Simulation summary

## Fe3AlSi2 in #123, chromium on the iron site (next to 4 Al, 6 Fe and 4 Si), 1 of 12 replaced
DFT (PBEsol) results
lattice constant a: 2.771 angstrom
c-axis lattice parameter: 8.359 angstrom
⟨d⟩ from the doped site to its 14 NNs: 2.599 angstrom
change in average atomic volume: 1.397 %

## Mg10Ag12CdPb in #12
DFT (r2SCAN) results
remark: doubtful: the k-mesh, or the interpolation on it, may be too coarse
lattice constant a: 8.173 angstrom
lattice parameter b: 14.07 angstrom
c-axis lattice parameter: 8.221 angstrom
∠(a, c) of the conventional cell: 110.0 °

## LT-TiPtGe, palladium on the titanium site, 1 of 8 replaced
DFT (r2SCAN) results
lattice constant a: 5.963 angstrom
⟨d⟩ from the doped site to its 4 NNs: 2.629 angstrom
change in average atomic volume: 0.691 %

## TiNb2TaC4 in #123, tungsten on the titanium site, dopant: W, 25%
DFT (r2SCAN) results
lattice constant a: 4.443 angstrom
c-axis lattice parameter: 4.444 angstrom
⟨d⟩ from the doped site to its 6 NNs: 2.237 angstrom
change in average atomic volume: 0.064 %